Simulation summary

formula & system & theory & remark & barrier height from the separately adsorbed reactants [eV] \\
\hline
the reaction MoCl2* + H* → MoCl* + HCl* on Mo(321) & - & rev-vdW-DF2 & this method missed its lab check; the barrier may be far too high, as the path may not begin at the reactant's lowest pose; probably too high; only an estimate, as no saddle converged & 2.75 \\
reaction Ru(chd)(CO)3* + O* → Ru(CO)3* + cyclo[CH(O)CH2CH2CHCHCH]* on Ru(0001) & chd: 1,3-cyclohexadiene & r2SCAN+rVV10//rev-vdW-DF2 & the same calculation in rev-vdW-DF2 missed its lab check; only an estimate, as no saddle converged & 2.90 \\
the reaction H2O* + O* → 2 OH* on Pt(111) & - & RPBE//rev-vdW-DF2 & the top lies below the separated reactants or products & 0.40 \\
IrCl(CO)3* + H* -> Ir(CO)3* + HCl* on Ir (111) & - & rev-vdW-DF2 & this method missed its lab check & 1.10 \\
C2H2* + O* -> CHC* + OH* on Cu (111) & - & r2SCAN+rVV10//rev-vdW-DF2 & the same calculation in rev-vdW-DF2 missed its lab check & 1.25 \\
reaction Hf(N(CH3)2)N* + H* → HfN* + HN(CH3)2* on Hf/N-terminated HfN(100) & - & rev-vdW-DF2 & this method missed its lab check; the program warned about an electronic state; the saddle is only one stage's, and another may be higher; DFT didn't follow the whole path & 1.73 \\
the reaction Sc(acac)2* + H* → Sc(acac)* + Hacac* on Al/Sc-terminated Al3Sc(111) & Hacac: acetylacetone (enol), acac: acetylacetonate & r2SCAN+rVV10//rev-vdW-DF2 & the same calculation in rev-vdW-DF2 missed its lab check; the saddle is only one stage's, and another may be higher; the barrier may be too low, as DFT didn't follow the whole path; DFT didn't follow the whole path; the saddle is mainly another motion than the bond's breaking & 2.91 \\
reaction Pt(CH3)3(Cp)* + H* → Pt(CH3)2(Cp)* + CH4* on Si-terminated PtSi(011) (axes b < a < c) & - & RPBE//rev-vdW-DF2 & - & 1.09 \\
elementary step *Co(tmeda)Cl2 + *AlI3 → *Co(tmeda)Cl + *AlClI3 on CoAl(110) (Al/Co-terminated) & tmeda: tetramethylethylenediamine & rev-vdW-DF2 & this method missed its lab check; an adsorbate has partly split; only an estimate, as no saddle converged; further bonds break past the saddle & 0.22 \\
the reaction Rh(acac)2* + H* → Rh(acac)* + Hacac* on Si-terminated MnP-type RhSi(011) (axes b < a < c) & Hacac: acetylacetone (enol), acac: acetylacetonate & rev-vdW-DF2 & this method missed its lab check & 1.28 \\
Zn(C2H5)2F_ads + WF5_ads → W(C2H5)F5_ads + Zn(C2H5)F_ads over W(110) & - & RPBE//rev-vdW-DF2 & an adsorbate has partly split; a reactant or product has no intact minimum; further bonds break past the saddle & 1.29 \\
elementary step cyclo[CCH(O)CHCHCHCH]* + O* -> cyclo[CCCH(O)CHCHCH]* + OH* on the Rh(211) surface & - & r2SCAN+rVV10//rev-vdW-DF2 & the same calculation in rev-vdW-DF2 missed its lab check; the slab's lower magnetic state isn't used & 1.25 \\
reaction TiCpCl2* + AlH(CH3)2Cl* → Ti(CH3)CpCl2* + AlH(CH3)Cl* on Al-terminated Al3Ti(110) & - & rev-vdW-DF2 & this method missed its lab check; a much lower path may exist & 2.00 \\
SiBr* + H* → HBr* + Si* on the silicon-terminated (112) surface of tetragonal MoSi2 & - & optB88-vdW//rev-vdW-DF2 & the same calculation in rev-vdW-DF2 missed its lab check; the surface itself rearranges & 1.35 \\
formation of Al(N(CH3)2)3F* and RhF5* from Al(N(CH3)2)3* and RhF6* on the Al/Rh termination of RhAl(110) & - & optB88-vdW//rev-vdW-DF2 & the same calculation in rev-vdW-DF2 missed its lab check; the path may rise further; a lower minimum lies just before the saddle; only an estimate, as no saddle converged; further bonds break past the saddle; the top lies below the separated reactants or products & -1.36 \\
reaction Ni(iPr-dad)2* + O* → Ni(CH3CH(CH3)NCHCHNC(CH3)CH3)(iPr-dad)* + OH* on Ni(111) & iPr-dad: 1,4-diisopropyl-1,4-diazabutadiene & r2SCAN+rVV10//rev-vdW-DF2 & the same calculation in rev-vdW-DF2 missed its lab check; its magnetic state may differ from rev-vdW-DF2's; a lower minimum lies just before the saddle & 0.14 \\